First-principles data

Compound; Symmetry; Method; Remark; Formation enthalpy [eV per atom]
orthorhombic InTlTeSe; Ima2; LDA; doubtful: it includes the strain energy of another functional's geometry; -0.38
tetragonal Li₂HgI₄; I-4; PET-OMat-S+D3(BJ) (machine-learned potential); -; -1.07
orthorhombic Ag₅NiSn₂; Pmmn; PET-OMat-S (machine-learned potential); -; 0.02
trigonal HgZnTe₂; P3m1; PET-OMAD-S (machine-learned potential); -; -0.25